Simulation summary

TiS (titanium monosulfide) [No. 187], (11-20) face, film 11.2 angstroms in thickness; DFT-LDA; mean nearest-neighbor separation 2.405 Å; height difference between the highest and lowest nuclei in the film 9.866 Å; shortest interatomic distance d_min 2.365 Å
GeSSe [P-3m1]; PBE+D3(BJ); density of states within about 0.4 eV of the Fermi energy 0.204 states/eV per atom
Zr2AlN [P63/mmc], (10-10) surface, 14.1 Å film; GGA-PBE; density of states within about 0.2 eV of the Fermi energy 0.627 states/eV per atom
K2PO3F (potassium monofluorophosphate) [No. 62], neutral K vacancy (7-fold site), 28-atom supercell; r2SCAN+D3(BJ); M_tot per cell 1 Bohr magnetons; maximum local spin moment 0.096 Bohr magnetons
Cu2CdSnO4 [P312], neutral O vacancy (4-fold site), 24-atom cell; GGA-PBEsol; maximum host-atom displacement Δr_max 0.499 Å
TaN (tantalum nitride) [No. 109]; r2SCAN meta-GGA; cell parameter a 2.906 Å; lattice parameter c 10.25 Å; mass density 14.96 g/cm³; mean nearest-neighbor separation 2.218 Å; mean Ta–neighbor distance (6 nearest neighbors) 2.231 Å [measured: TaN (phase not stated): density 13800 kg/m³, or 13.8 g/cm³]
hcp Fe [P63/mmc], (0001) surface, 3.8 Å film; GGA-PBEsol (remark: doubtful); work function φ 4.00 eV [measured: Fe (Im-3m): work function 4.31 eV (recommended value for pure surface)]
MoW2Si6 [No. 21], (001) face, film 19.8 angstroms in thickness; MACE-MPA-0 (machine-learned potential); surface energy 1.79 J/m^2
monoclinic arsenic tritelluride, (100) face, film 20.9 angstroms in thickness; GGA-PBE; EA 4.30 eV
LaYCl6 [P-6]; GGA-PBEsol; Hill-averaged shear modulus G_H 20.35 GPa; isotropic Young's modulus in the Voigt–Reuss–Hill (VRH) scheme 52.13 GPa; maximum zone-centre vibrational frequency of the computational cell 260.2 cm^-1; Voigt-Reuss-Hill Poisson ratio ν_VRH 0.281; polycrystalline longitudinal sound velocity 4.218 km s⁻¹; transverse elastic wave velocity in the polycrystal 2.328 km s⁻¹
ordered Ge0.5Si0.5P [No. 8], 2D form, 1L nanosheet; PBE+D3(BJ); EA 3.99 eV
scheelite-type barium tungstate; GGA-PBE (remark: doubtful: it includes the strain energy of another functional's geometry); enthalpy of formation -2.73 eV per atom [measured: formation enthalpy -1703 kJ/mol (298 K)]
MoPt2-type Ni2V, (010) face, film 5.3 angstroms in thickness; GGA-PBEsol; work function φ 4.57 eV
ordered CsPbI0.5Br2.5 [No. 139]; r2SCAN meta-GGA (remark: doubtful: the cell and its end members may not have kept one structure); excess enthalpy over a mechanical mixture of Pm-3m CsPbBr3 and Pm-3m CsPbI3 3.875 meV/atom
YSc2N3 [No. 164], (10-10) face, film 11.3 angstroms in thickness; GGA-PBEsol; mean nearest-neighbor separation 2.134 Å; height difference between the highest and lowest nuclei in the film 9.775 Å; shortest interatomic distance d_min 1.987 Å
TiZrNiCoO6 [No. 146]; GGA-PBEsol; mass density 5.587 g/cm³; mean nearest-neighbor separation 1.969 Å; cell parameter a 5.166 Å; lattice parameter c 13.61 Å; mean Ti–neighbor distance (6 nearest neighbors) 1.984 Å; mean Zr–neighbor distance (6 nearest neighbors) 2.107 Å